| Formula | Symmetry | System | Method | Remark | Result |
|---|---|---|---|---|---|
| PoO2 | Fm-3m | +3% biaxial strain in the (001) plane, other dimensions held | HISS+SOC | - | lowest zone-centre optic mode frequency (negative when imaginary) -200.5 1/cm |
| Ba2SrIn2O6 | C2/m | - | r²SCAN | - | ⟨dNN⟩ (In site, 3-fold coordination) 1.997 angstrom |
| MoWSi2 | P21/m | - | HSE12s | - | D(E) averaged from about 0.2 eV below to about 0.2 eV above EF 0.050 states/eV per atom |
| monoclinic gallium sesquioxide | - | +3% biaxial (010) strain at constant perpendicular cell length | r²SCAN | - | total energy per atom referenced to zero strain 24.22 meV per atom; mean in-plane stress (negative in compression) 11.55 GPa |
| B2PAs | I-42d | - | GGA-PBEsol | doubtful | static relative permittivity 9.8 |
| PbSn3Si2 | Imm2 | - | GGA-PBEsol | - | D(E) averaged from about 0.2 eV below to about 0.2 eV above EF 0.086 states/eV per atom |
| lutetium dititanate | C2/m | -1.5% [001] uniaxial strain | GGA-PBEsol | - | lowest zone-centre optic mode frequency (negative when imaginary) 100.8 1/cm |
| FeIr2Rh | I-4m2 | at 6 GPa | PET-OMat-S (machine-learned potential) | - | V/N 13.2 Å^3/atom |
| Mg5STe4 | I-4m2 | - | r²SCAN | - | calculated Eg 2.80 eV |
| AlIn2NP2 | I-4m2 | - | SCAN+rVV10 | - | conduction-band effective mass 0.08 m_e |
| NiCoY2B2N2 | P-4m2 | - | MACE-MPA-0 (machine-learned potential) | without LO-TO splitting | highest-frequency Γ mode without LO–TO splitting 878 1/cm |
| KFrI2 | R-3m | - | GGA-PBEsol | - | harmonic average of the effective mass of holes over crystal directions 1.040 m_e; GH 4.96 GPa; VRH Young's modulus 12.91 GPa; elastic tensor component C11 16.52 GPa; elastic tensor component C12 6.02 GPa |